The (112̄0) surface plane of AlInPSb [R3m, #160] (6.4 Å slab) was studied in HSE06@PBE, where its electron affinity equals 4.44 eV.